PET-MAD-S 1.6 (machine-learned potential) run on Cd3La3RhSn2 (space group P-62m, hexagonal) (remark: without LO-TO splitting) finished: top zone-centre optical mode = 130 1/cm
r²SCAN+D3(BJ) run on CHN5Te3 (space group Cc, monoclinic) (remark: without LO-TO splitting) finished: top zone-centre optical mode = 1986 1/cm
PET-OMat-S (machine-learned potential) run on PdAuSn4 (space group P4/mmm) (remark: without LO-TO splitting) finished: top zone-centre optical mode = 133 1/cm
SevenNet-l3i5 (machine-learned potential) run on Sc2Ti2O7 (space group Fd-3m) (remark: without LO-TO splitting) finished: top zone-centre optical mode = 782 1/cm